Calculated properties

At the r2SCAN+rVV10 level, Tl3NbSe4 (I-43m) shows a phonon-screened binding energy E$_{b}$ of the lowest-energy exciton of 0.0546 eV, a ground-state exciton radius with lattice screening of 9.6 Å, a relative reduction in binding energy of the lowest exciton (direct or indirect) due to ionic screening of 48 % and an upper phonon energy cutoff capturing nine-tenths of the lattice contribution to screening of 13 meV.